Computed values

Q: What does transition-state theory on rev-vdW-DF2//r²SCAN+rVV10 give for the reaction O-H* + Ru(tmm)(CO)3 → O-Ru(CO)3(tmm·H)* (Ru(tmm)(CO)3 = tricarbonyl(trimethylenemethane)ruthenium) at a full inhibitor layer of (dimethylamino)dimethyl(3,3,3-trifluoropropyl)silane (bound by SiMe2(C2H4CF3)(NMe2) + H* → SiC5H10F3* + C2H7N; 0.7 per nm²) on amorphous SiO$_{2}$ with a methylated surface, used as a model of SiOCH, having 2.8 Si-CH$_{3}$ and 1.4 OH per square nanometer (1.45 nm² periodic slab, gas held at 10 Pa) (remark: not checked against measurements; an unconfirmed saddle; one patch of a glass that a learned potential made; the slab may have a lower form; with estimated vibrations)?
A: The common logarithm of the forward reaction rate coefficient (per second, from the adsorbed state) at 250 °C is -7.1.

Q: What does transition-state theory on rev-vdW-DF2//r²SCAN+rVV10 give for the reaction N-H* + MoCl5 → N-MoCl4* + HCl at a full inhibitor layer of CF3C2H4SH (bound by CF3C2H4SH + NH2* → C3H4SF3* + NH3; 3.4 per nm²) on amorphous Si3N4 with 4.3 NH2 and 4.3 NH per nm² (1.16 nm² cell, gas at 10 Pa) (remark: not checked against measurements; from a constrained structure, not a true saddle; its edge-sharing tetrahedra may be unusually reactive; one patch of a glass that a learned potential made; the slab has a lower form; with estimated vibrations)?
A: The common logarithm of the forward reaction rate coefficient (per second, from the adsorbed state) at 400 °C is 1.4.